compound & space group & method & remark & total magnetic moment per atom [μ_B/atom] \\
\hline
Sc$_{2}$Al & P6$_{3}$/mmc, No. 194 & DFT (r2SCAN) & - & 0.26 \\
HfTiCr$_{2}$Ge$_{2}$ & P-62m, No. 189 & DFT (r2SCAN) & - & 0.62 \\
Zr$_{5}$B$_{3}$ & P-3m1, No. 164 & DFT (r2SCAN) & - & 0.00 \\
CuRu$_{2}$OI$_{6}$ & C2/m, No. 12 & r²SCAN+rVV10 & - & 0.02 \\
NiSnSb$_{2}$S$_{6}$ & P2$_{1}$, No. 4 & r²SCAN+rVV10 & - & 0.00 \\
YSbSe$_{4}$ & Cm, No. 8 & r²SCAN+rVV10 & - & 0.00 \\
MgSn2VO6 & R3 & r²SCAN+U & - & 0.00 \\
Ba$_{2}$GeSiP$_{4}$ & C2/c, No. 15 & DFT (r2SCAN) & - & 0.00 \\
RhOSe & Pnma & r²SCAN+rVV10 & - & 0.00 \\
Os$_{2}$Si & P6$_{3}$/mmc, No. 194 & DFT (r2SCAN) & - & 0.00 \\
NaCu$_{3}$Te$_{2}$ & R3m, No. 160 & r²SCAN+rVV10 & - & 0.00 \\
La$_{2}$MnPN$_{2}$ & P4/mmm, No. 123 & DFT (r2SCAN) & - & 0.00 \\
rhombohedral Bi2Te3 & R-3m & r²SCAN+rVV10 & - & 0.00 \\
CsCl-type PdBe & - & DFT (r2SCAN) & - & 0.00 \\
NaTi(CN$_{2}$)$_{2}$ & R-3m, No. 166 & DFT (r2SCAN) & the magnetic order is undecided & 0.12 \\
NiSnSb$_{2}$ & Immm, No. 71 & DFT (r2SCAN) & - & 0.00 \\